{"compound": "FeB-type hafnium monoboride", "space_group": "Pnma, #62", "method": "r²SCAN", "volume [Å³/atom]": 12.9}
{"compound": "rhombohedral MnPaBr6", "space_group": "R-3, #148", "method": "r2SCAN+U+rVV10", "magnetisation [T]": 0.28}
{"compound": "tetragonal LaPt2Si3", "space_group": "I4/mmm, #139", "method": "r²SCAN", "mean Bader basin volume (La) [Å³]": 19.8, "mean Bader basin volume (Pt) [Å³]": 22.9, "mean Bader basin volume (Si) [Å³]": 14.9}
{"compound": "rhombohedral Ti2V3Ni", "space_group": "R-3m, #166", "method": "r²SCAN", "absorption of a small sphere in water (400 to 700 nm) [μm²/μm³]": 13, "absorption of a small sphere in water (700 to 1350 nm) [μm²/μm³]": 3.4}
{"compound": "hexagonal CaCo2In9", "space_group": "P6/mmm, #191", "method": "r²SCAN", "nearest neighbours (Co–In) [Å]": 2.51, "nearest neighbours (Ca–In) [Å]": 3.75}
{"compound": "Y3CBi", "space_group": "Cmmm", "method": "r²SCAN", "volume [Å³/atom]": 24.3}
{"compound": "GaSiF5", "space_group": "Immm", "method": "r²SCAN", "distance to the next valence band [eV]": 1.94}
{"compound": "triclinic Ca8Fe5W3O24", "space_group": "P-1, #2", "method": "r2SCAN+U", "elastic constant (C44) [GPa]": 94.4, "elastic constant (C55) [GPa]": 94.5, "elastic constant (C66) [GPa]": 71.9, "elastic constant (C14) [GPa]": 1.5, "elastic constant (C15) [GPa]": 2.3, "elastic constant (C16) [GPa]": 0.4}